Computed values

Al2O3 (amorphous, 7.2 surface OH per nm²), F atom (bonded to Hf; one of 3 alike) of intact adsorbed HfF4, coverage 0.90 per nm²
functional: HSE06 ΔSCF on r2SCAN+rVV10 geometries
remark: not checked against measurements; one small patch, and a learned potential made the glass; the surface is metastable, as it has a lower form; a bond of the surface opens
core-level F 1s binding-energy shift (relative to F bonded to Hf in gaseous HfF4): -3.48 eV

α-quartz silicon(IV) oxide in P3_221, Zr-F pair (Zr_Si–F_O), charge -1, atom: F with 1 Zr at 1.99 Å and 1 O at 2.54 Å, part of the defect
functional: HSE06 ΔSCF on r2SCAN geometries
remark: such values missed their lab check, which had only other elements
core-level F 1s binding-energy shift (relative to F on O's site at charge +1): -7.56 eV

clean amorphous InGaZnO4 surface, F atom (bonded to Ga of the surface; F-surface Ga 1.76 Å) of reacted XeF2 (split into Xe (on Zn) and 2 × F (on Ga)), coverage 0.86 per nm²
functional: HSE06 ΔSCF on r2SCAN+rVV10 geometries
remark: not checked against measurements; one small patch, and a learned potential made the glass; other products may be lower
core-level F 1s binding-energy shift (relative to F bonded to Xe in gaseous XeF2): -0.89 eV

Cl-terminated Si(100)-(2×1) (one Cl per dimer atom), F atom (in F4Hf; bonded to Hf, and to Si of the surface) of reacted HfF4 (turned into ClF4Hf (with Cl from the slab, on Si)), coverage 0.85 per nm²
functional: r2SCAN ΔSCF on r2SCAN+rVV10 geometries
remark: not checked against measurements; other products may be lower
core-level F 1s binding-energy shift (relative to F bonded to Hf in gaseous HfF4): -0.62 eV
initial-state part of the F 1s shift (relative to F bonded to Hf in gaseous HfF4): 1.50 eV
final-state (screening) part of the F 1s shift (relative to F bonded to Hf in gaseous HfF4): -2.12 eV

HfO2 (amorphous, 6.7 surface OH per nm²), F atom (bonded to Hf; accepting an H bond from O) of intact adsorbed HfF4, coverage 0.84 per nm²
functional: PBEsol ΔSCF on r2SCAN+rVV10 geometries
remark: not checked against measurements; one small patch, and a learned potential made the glass
core-level F 1s binding-energy shift (relative to F bonded to Hf in gaseous HfF4): -3.30 eV

Ru(0001) with 1 ML of H in fcc sites, F atom (in ClF; bonded to Cl) of reacted ClF3 (split into ClF2 (on Ru) and F (on Ru)), coverage 0.99 per nm²
functional: RPBE ΔSCF on r2SCAN+rVV10 geometries
remark: not checked against measurements; other products may be lower
core-level F 1s binding-energy shift (relative to F bonded to Cl in gaseous ClF3, the mean over its unlike such atoms, after adding the adsorbate-free surface's work function): -4.95 eV

bare (111)-oriented iridium surface, F atom (in F4W; bonded to W; one of 4 alike) of the adsorbed product of the step WF5* → WF4* + F* (earlier: WF6 dissociates at its bond to F), coverage 0.98 per nm²
functional: RPBE ΔSCF on r2SCAN+rVV10 geometries
remark: not checked against measurements; the product may have lower forms
core-level F 1s binding-energy shift (relative to F bonded to W in gaseous WF6, after adding the adsorbate-free surface's work function): -3.58 eV